PET-OMat-S (machine-learned potential) run on CoNiSi (100) [Pnma], film 7.4 angstroms in thickness finished: surface energy = 2.1 J/m2
GGA-PBEsol run on Th2Al [I4/mcm], (101) surface, 13.5 Å film finished: surface energy = 1.4 J/m2
LDA run on AlBNSb (112̄0) [R3m], film 6.8 angstroms in thickness (remark: doubtful: it includes the strain energy of another functional's geometry) finished: surface energy = 0.7 J/m2
PET-OMAD-S (machine-learned potential) run on ordered SnSe₀.₅Te₀.₅ (112̄0) [R3̄m], film 8.6 angstroms in thickness finished: surface energy = 0.3 J/m2
GGA-PBE run on TiB [Pnma], (001) surface, 6.9 Å film finished: surface energy = 3.1 J/m2
GGA-PBE run on LaLuO3 [P3m1], (11-20) surface, 7.5 Å film finished: surface energy = 0.9 J/m2
r²SCAN run on α-B [R-3m], (0001) surface, 4.2 Å film finished: surface energy = 3.7 J/m2
r2SCAN+D4 run on KI (110) [Pm3̄m], film 15.4 angstroms in thickness (remark: doubtful: it includes the strain energy of another functional's geometry) finished: surface energy = 0.2 J/m2; vs lab value: KI (Fm-3m): surface energy = 0.139 J/m² ((001) face, extrapolated to 0 K, cleavage or contact angle)
WC run on Cu₂O (111) [Pn3̄m], film 9.8 angstroms in thickness (remark: doubtful: it includes the strain energy of another functional's geometry) finished: surface energy = 1.2 J/m2
rSCAN run on BiSb (112̄0) [R3m], film 8.9 angstroms in thickness (remark: doubtful: it includes the strain energy of another functional's geometry) finished: surface energy = 0.3 J/m2
GGA-PBEsol run on AuCuSn₂ (010) [Imm2], film 15.7 angstroms in thickness finished: surface energy = 1.2 J/m2
r²SCAN run on fcc Ni (001), film 10.6 angstroms in thickness finished: surface energy = 2.6 J/m2; vs lab value: Ni (Fm-3m): mean surface energy = 2.28 J/m² (solid-vapor surface)
revPBE run on wurtzite GaP (112̄0) [P6₃mc], film 11.6 angstroms in thickness finished: surface energy = 0.5 J/m2; vs lab value: GaP (zinc-blende, F-43m): surface energy = 1.9 J/m² ((110) face)
GGA-PBEsol run on CuAlTe₂ (110) [I4̄2d], film 8.5 angstroms in thickness finished: surface energy = 0.4 J/m2
PET-OMat-S (machine-learned potential) run on Sn (110) [Fm3̄m], film 6.8 angstroms in thickness finished: surface energy = 0.2 J/m2; vs lab value: Sn (I41/amd): mean surface energy = 0.68 J/m² (polycrystal)
GGA-PBE run on hcp Zr (101̄0), film 8.3 angstroms in thickness (remark: doubtful: it includes the strain energy of another functional's geometry) finished: surface energy = 1.8 J/m2; vs lab value: Zr (α (hcp), P63/mmc): mean surface energy = 1.9 J/m²